Computed values

Q: What does HSE06 with spin–orbit coupling give for Si0.53125Ge0.46875/Si0.75Ge0.25 on Si(001)?
A: The conduction band step from the first layer to the second layer is -0.0877 eV, the valence band step from the second layer to the first layer is 0.224 eV, the calculated band gap Eg of the first layer is 0.799 eV and the calculated band gap Eg of the second layer is 0.935 eV.

Q: What does r2SCAN+rVV10 give for InSb(110) [F-43m]/Ag2O(110) [Pn-3m]?
A: The work of separation W_sep is 1.29 J/m2, the smallest cross-interface atomic separation is 2.10 Å and the interface dipole Δ is 0.498 eV.

Q: What does r2SCAN+rVV10 give for Au(111) [Fm-3m]/AlP(110) [F-43m], lattice match 3?
A: The smallest cross-interface atomic separation is 2.38 Å and the interface dipole Δ is 0.263 eV.

Task: estimate the r2SCAN+rVV10 result for Nb2Se3(10-1) [P21/m]/Mg(0001) [P63/mmc], lattice match 2.
Answer: work of separation W_sep 0.787 J/m2, smallest cross-interface atomic separation 2.61 Å and junction contact potential 0.993 eV